Relaxed structures from a DFT study of Cu on Zn's site next to interstitial Zn in ZnO (P63mc)

They can include metastable forms and reference structures, such as a clean host or a free molecule. Learned potentials proposed many of the starting structures, and made any amorphous part.

A periodic cell (CuO70Zn70, charge +1), relaxed in HSE06:
141
Lattice="0 11.2562 -5.221 8.1234 -8.4421 -5.221 -8.1234 -8.4421 -5.221" pbc="T T T"
Zn 1.339 -4.856 -14.12
O -0.144 -3.698 -13.857
O -0.013 -9.407 -13.694
Zn -0.021 -7.542 -13.064
Zn -3.242 -1.882 -13.065
Zn 0.008 -1.887 -13.057
Zn -1.656 -4.692 -13.049
Zn 3.256 -1.811 -13.041
Cu 2.406 -4.232 -12.206
O -0.006 -13.043 -11.132
O -1.624 -10.294 -11.071
O 1.626 -10.3 -11.082
O -3.243 -7.478 -11.056
O 0.015 -7.494 -11.088
O 3.235 -7.494 -11.099
O -1.595 -4.684 -11.076
O -3.222 -1.895 -11.078
O 0.017 -1.888 -11.077
O -4.806 0.888 -11.135
O -1.609 0.931 -11.059
O 1.623 0.921 -11.067
O 4.857 0.943 -11.076
O 3.275 -1.873 -11.036
Zn -0.194 -14.885 -10.657
Zn -6.494 1.656 -10.672
O 1.683 -4.658 -10.622
Zn 1.627 -12.164 -10.451
Zn -3.234 -3.764 -10.454
Zn -4.845 -0.977 -10.458
Zn -3.231 1.863 -10.453
Zn 6.481 1.872 -10.459
Zn -1.631 -12.147 -10.417
Zn 0.006 -9.37 -10.445
Zn -1.604 -6.557 -10.442
Zn 1.626 -6.607 -10.384
Zn -0.028 -3.726 -10.37
Zn -1.61 -0.945 -10.447
Zn 1.629 -0.945 -10.421
Zn 4.896 -0.907 -10.425
Zn 0.01 1.864 -10.425
Zn 3.234 1.865 -10.427
Zn 3.439 -3.637 -10.136
O -6.53 1.723 -8.646
O 1.625 -12.196 -8.465
O -3.223 -9.373 -8.458
O 0.002 -9.38 -8.463
O 3.242 -9.382 -8.471
O -1.617 -6.562 -8.459
O 4.843 -6.556 -8.472
O -3.243 -3.755 -8.469
O -6.487 -3.734 -8.487
O 6.482 -3.747 -8.471
O -4.866 -0.939 -8.477
O -1.618 -0.935 -8.458
O -3.257 1.877 -8.466
O 6.508 1.883 -8.474
O -4.881 4.694 -8.543
O -1.625 4.686 -8.45
O -1.614 -12.189 -8.444
O -4.89 -6.574 -8.41
O 1.617 -6.593 -8.403
O -0.021 -3.734 -8.388
O 1.628 -0.933 -8.435
O 4.872 -0.919 -8.44
O -0.002 1.871 -8.44
O 3.242 1.868 -8.443
O 1.618 4.683 -8.449
O 4.848 4.678 -8.442
O 3.297 -3.714 -8.241
Zn -4.835 -10.344 -7.904
Zn -3.23 -7.507 -7.851
Zn -4.873 -4.665 -7.865
Zn -3.246 -1.877 -7.852
Zn -4.887 0.939 -7.86
Zn 1.627 6.565 -7.853
Zn -1.609 -10.319 -7.819
Zn 1.619 -10.312 -7.83
Zn 4.859 -10.312 -7.837
Zn -0.011 -7.516 -7.807
Zn 3.243 -7.518 -7.809
Zn -1.636 -4.695 -7.814
Zn 1.614 -4.7 -7.838
Zn 4.925 -4.723 -7.755
Zn -6.493 -1.863 -7.846
Zn 0.001 -1.86 -7.801
Zn 6.488 -1.879 -7.83
Zn -1.628 0.934 -7.832
Zn 1.62 0.942 -7.805
Zn 4.878 0.959 -7.822
Zn -3.202 3.728 -7.833
Zn 0.006 3.746 -7.829
Zn 3.231 3.742 -7.821
Zn -1.626 6.566 -7.838
Zn 3.251 -1.803 -7.738
O -3.239 -7.516 -5.857
O 6.422 -7.531 -5.914
O -4.881 -4.665 -5.87
O -3.26 -1.872 -5.867
O -1.638 6.561 -5.855
O 1.63 6.575 -5.864
O -0.069 9.331 -5.915
O -0.01 -7.519 -5.826
O 3.229 -7.521 -5.831
O -1.643 -4.699 -5.833
O 1.621 -4.701 -5.84
O 4.902 -4.706 -5.791
O 0.001 -1.866 -5.816
O 3.249 -1.849 -5.768
O 1.621 0.941 -5.812
O -1.638 0.956 -5.842
O 0.011 3.748 -5.839
O 3.259 3.742 -5.834
O -3.247 3.778 -5.83
O -6.55 -7.526 -5.741
Zn -4.825 -6.528 -5.363
Zn -1.643 -0.932 -5.254
Zn -1.616 -6.569 -5.215
Zn 1.612 -6.569 -5.217
Zn 4.831 -6.585 -5.195
Zn -0.002 -3.762 -5.245
Zn 3.247 -3.762 -5.246
Zn -3.248 -3.734 -5.229
Zn -4.874 -0.927 -5.235
Zn 1.612 -0.928 -5.178
Zn 4.894 -0.909 -5.214
Zn -3.274 1.887 -5.233
Zn -0.008 1.877 -5.211
Zn 3.249 1.876 -5.197
Zn -1.599 4.695 -5.231
Zn 1.64 4.7 -5.249
Zn -0.01 7.471 -5.231
O -0.006 -3.775 -3.259
O 3.255 -3.773 -3.256
O -1.65 -0.946 -3.273
O -3.251 -3.75 -3.242
O 1.618 -0.939 -3.175
O -0.011 1.881 -3.202
Zn -0.045 -1.905 -2.679
Zn -1.669 0.92 -2.678
Zn 0.008 3.799 -2.676
Zn 1.605 0.937 -2.607

A periodic cell (CuO70Zn70, charge +1), relaxed in DD-r2SCAN (23.1% exact exchange):
141
Lattice="0 11.1744 -5.1763 8.0644 -8.3808 -5.1763 -8.0644 -8.3808 -5.1763" pbc="T T T"
Zn 1.339 -4.814 -13.999
O -0.142 -3.67 -13.743
O -0.015 -9.339 -13.579
Zn -0.019 -7.487 -12.957
Zn -3.219 -1.87 -12.958
Zn -1.64 -4.657 -12.94
Zn 0.006 -1.876 -12.948
Zn 3.23 -1.803 -12.935
Cu 2.384 -4.202 -12.091
O -0.007 -12.946 -11.041
O -1.613 -10.219 -10.98
O 1.613 -10.224 -10.991
O -3.22 -7.423 -10.962
O 0.014 -7.439 -10.996
O 3.208 -7.438 -11.008
O -1.581 -4.651 -10.982
O -3.198 -1.882 -10.985
O 0.017 -1.877 -10.982
O -4.77 0.881 -11.044
O -1.597 0.922 -10.963
O 1.61 0.911 -10.974
O 4.819 0.935 -10.983
O 3.25 -1.866 -10.946
Zn -0.192 -14.778 -10.574
Zn -6.449 1.647 -10.592
O 1.674 -4.622 -10.509
Zn 1.613 -12.074 -10.365
Zn 0.004 -9.301 -10.361
Zn -1.592 -6.51 -10.356
Zn -3.211 -3.738 -10.37
Zn -4.81 -0.97 -10.374
Zn -1.598 -0.94 -10.36
Zn -3.209 1.848 -10.367
Zn 6.431 1.857 -10.373
Zn -1.617 -12.058 -10.329
Zn 1.612 -6.561 -10.294
Zn -0.029 -3.7 -10.278
Zn 1.617 -0.941 -10.335
Zn 4.857 -0.902 -10.34
Zn 0.011 1.848 -10.337
Zn 3.208 1.849 -10.339
Zn 3.417 -3.609 -10.039
O -6.482 1.711 -8.579
O -4.858 4.655 -8.476
O -1.603 -12.101 -8.371
O 1.612 -12.11 -8.395
O -3.198 -9.305 -8.385
O 0.001 -9.313 -8.393
O 3.216 -9.316 -8.401
O -1.606 -6.515 -8.388
O 4.804 -6.508 -8.403
O -6.441 -3.705 -8.419
O -3.22 -3.728 -8.4
O 6.43 -3.721 -8.403
O -4.832 -0.934 -8.408
O -1.607 -0.928 -8.386
O 1.615 -0.927 -8.364
O 4.834 -0.913 -8.37
O -3.237 1.864 -8.395
O -0.003 1.856 -8.367
O 3.217 1.852 -8.371
O 6.461 1.869 -8.404
O 1.604 4.647 -8.378
O 4.813 4.641 -8.368
O -1.617 4.651 -8.378
O -4.856 -6.526 -8.336
O 1.603 -6.549 -8.328
O -0.024 -3.706 -8.311
O 3.274 -3.685 -8.157
Zn -4.799 -10.271 -7.843
Zn -1.597 -10.245 -7.753
Zn 1.606 -10.239 -7.767
Zn 4.821 -10.24 -7.774
Zn -3.207 -7.452 -7.786
Zn 1.602 -4.668 -7.778
Zn -4.84 -4.63 -7.803
Zn -3.224 -1.864 -7.791
Zn 6.438 -1.867 -7.768
Zn -6.447 -1.849 -7.784
Zn -4.856 0.93 -7.798
Zn -1.621 0.928 -7.768
Zn 4.843 0.953 -7.758
Zn -3.187 3.703 -7.774
Zn 0.002 3.718 -7.765
Zn 3.206 3.713 -7.756
Zn -1.616 6.518 -7.776
Zn 1.614 6.517 -7.792
Zn -0.013 -7.465 -7.74
Zn 3.219 -7.467 -7.744
Zn -1.627 -4.662 -7.749
Zn 4.891 -4.692 -7.686
Zn 0 -1.844 -7.734
Zn 3.226 -1.787 -7.667
Zn 1.606 0.934 -7.738
O 6.373 -7.479 -5.867
O -0.073 9.263 -5.868
O -3.216 -7.463 -5.808
O -0.012 -7.468 -5.775
O 3.204 -7.469 -5.781
O -1.634 -4.666 -5.783
O 1.607 -4.668 -5.792
O -4.848 -4.629 -5.823
O -3.238 -1.858 -5.821
O 0 -1.851 -5.764
O 1.608 0.933 -5.76
O -1.629 0.951 -5.793
O 0.009 3.72 -5.791
O 3.234 3.713 -5.784
O -3.232 3.753 -5.786
O -1.63 6.513 -5.808
O 1.617 6.529 -5.818
O -6.506 -7.472 -5.697
O 4.869 -4.675 -5.737
O 3.225 -1.835 -5.712
Zn -4.791 -6.48 -5.325
Zn -1.606 -6.522 -5.173
Zn 1.599 -6.523 -5.176
Zn -3.227 -3.706 -5.188
Zn -0.004 -3.736 -5.207
Zn 3.223 -3.737 -5.208
Zn -4.84 -0.918 -5.195
Zn -1.634 -0.924 -5.215
Zn 4.859 -0.902 -5.172
Zn -3.255 1.876 -5.195
Zn -0.01 1.864 -5.167
Zn 3.224 1.861 -5.152
Zn -1.592 4.659 -5.194
Zn 1.626 4.667 -5.211
Zn -0.012 7.417 -5.191
Zn 4.796 -6.541 -5.15
Zn 1.598 -0.922 -5.13
O -3.23 -3.725 -3.217
O -0.007 -3.75 -3.235
O 3.231 -3.748 -3.232
O -1.642 -0.94 -3.248
O -0.014 1.868 -3.173
O 1.604 -0.933 -3.143
Zn -0.049 -1.893 -2.662
Zn -1.661 0.912 -2.661
Zn 0.006 3.774 -2.66
Zn 1.591 0.931 -2.583

A periodic cell (CuO70Zn70, charge +1), relaxed in r2SCAN:
141
Lattice="0 11.2083 -5.2113 8.0889 -8.4062 -5.2113 -8.0889 -8.4062 -5.2113" pbc="T T T"
Zn 1.286 -4.861 -14.065
O -0.167 -3.671 -13.843
O -0.015 -9.376 -13.674
Zn -0.027 -7.522 -13.038
Zn -1.661 -4.671 -13.022
Zn -3.228 -1.873 -13.041
Zn 0.01 -1.879 -13.031
Zn 3.242 -1.802 -13.013
Cu 2.399 -4.21 -12.204
O -0.004 -12.979 -11.118
O 1.619 -10.255 -11.066
O -1.618 -10.25 -11.055
O 0.012 -7.464 -11.072
O 3.222 -7.464 -11.084
O -1.589 -4.666 -11.06
O -3.207 -1.888 -11.062
O 0.017 -1.878 -11.06
O -4.778 0.883 -11.121
O 1.614 0.917 -11.051
O 4.834 0.941 -11.059
O -3.231 -7.445 -11.04
O 3.262 -1.861 -11.018
O -1.601 0.927 -11.041
Zn -0.197 -14.818 -10.651
Zn -6.466 1.646 -10.666
O 1.675 -4.638 -10.622
Zn -1.623 -12.095 -10.395
Zn 1.621 -12.111 -10.429
Zn 0.005 -9.332 -10.425
Zn 1.618 -6.583 -10.372
Zn -1.598 -6.53 -10.422
Zn -3.222 -3.749 -10.433
Zn -0.03 -3.709 -10.356
Zn -4.823 -0.973 -10.437
Zn -1.603 -0.941 -10.427
Zn 1.622 -0.939 -10.401
Zn 4.877 -0.901 -10.403
Zn -3.216 1.856 -10.431
Zn 0.01 1.857 -10.404
Zn 3.218 1.857 -10.407
Zn 6.452 1.864 -10.438
Zn 3.427 -3.62 -10.124
O -6.505 1.691 -8.642
O 1.618 -12.142 -8.453
O 0.002 -9.339 -8.452
O 3.227 -9.342 -8.46
O 4.817 -6.528 -8.463
O -6.456 -3.717 -8.476
O -3.229 -3.741 -8.458
O 6.451 -3.734 -8.46
O -4.844 -0.936 -8.466
O -3.242 1.868 -8.452
O 6.481 1.876 -8.462
O -4.839 4.689 -8.536
O -1.608 -12.136 -8.43
O -3.207 -9.331 -8.446
O 1.607 -6.563 -8.398
O -4.873 -6.548 -8.395
O -1.612 -6.534 -8.448
O -0.02 -3.72 -8.381
O -1.611 -0.932 -8.446
O 1.62 -0.929 -8.424
O 4.851 -0.914 -8.427
O -0.002 1.862 -8.428
O 3.227 1.859 -8.431
O -1.616 4.666 -8.437
O 1.608 4.663 -8.438
O 4.818 4.659 -8.431
O 3.28 -3.698 -8.231
Zn -4.812 -10.301 -7.893
Zn -1.602 -10.274 -7.802
Zn 1.611 -10.267 -7.815
Zn 4.837 -10.267 -7.821
Zn -3.219 -7.473 -7.832
Zn -0.013 -7.484 -7.792
Zn 3.226 -7.487 -7.796
Zn -1.629 -4.675 -7.8
Zn 1.607 -4.681 -7.824
Zn -4.852 -4.647 -7.847
Zn -6.463 -1.855 -7.831
Zn -3.232 -1.871 -7.838
Zn 0.002 -1.853 -7.787
Zn 6.456 -1.876 -7.814
Zn -4.866 0.936 -7.845
Zn -1.622 0.929 -7.817
Zn 1.612 0.937 -7.787
Zn 4.856 0.957 -7.806
Zn -3.19 3.713 -7.817
Zn 0.004 3.729 -7.812
Zn 3.211 3.724 -7.804
Zn -1.62 6.538 -7.824
Zn 1.62 6.537 -7.839
Zn 4.903 -4.706 -7.741
Zn 3.236 -1.793 -7.723
O 6.388 -7.502 -5.91
O -4.863 -4.647 -5.862
O -3.247 -1.867 -5.862
O 1.624 6.549 -5.859
O -0.076 9.29 -5.91
O -3.229 -7.484 -5.848
O -0.013 -7.487 -5.82
O 3.21 -7.489 -5.827
O -1.637 -4.68 -5.826
O 1.613 -4.682 -5.835
O 4.882 -4.686 -5.784
O 0.002 -1.86 -5.81
O 3.235 -1.842 -5.76
O 1.613 0.935 -5.803
O -1.63 0.952 -5.835
O 0.013 3.73 -5.831
O 3.245 3.723 -5.826
O -3.23 3.761 -5.822
O -1.633 6.533 -5.849
O -6.534 -7.5 -5.726
Zn -4.818 -6.508 -5.347
Zn 4.806 -6.558 -5.185
Zn -1.614 -6.542 -5.203
Zn 1.601 -6.542 -5.206
Zn -3.237 -3.721 -5.218
Zn -0.004 -3.748 -5.237
Zn 3.233 -3.748 -5.238
Zn -4.852 -0.923 -5.226
Zn -1.637 -0.93 -5.248
Zn 1.604 -0.925 -5.163
Zn 4.872 -0.904 -5.205
Zn -3.261 1.878 -5.226
Zn -0.008 1.868 -5.197
Zn 3.232 1.866 -5.181
Zn -1.59 4.675 -5.222
Zn 1.634 4.682 -5.24
Zn -0.009 7.438 -5.222
O -0.006 -3.761 -3.259
O 3.241 -3.758 -3.256
O -1.646 -0.942 -3.274
O -3.236 -3.731 -3.24
O 1.61 -0.936 -3.169
O -0.013 1.873 -3.196
Zn -0.049 -1.899 -2.678
Zn -1.666 0.915 -2.677
Zn 0.009 3.786 -2.674
Zn 1.595 0.932 -2.588
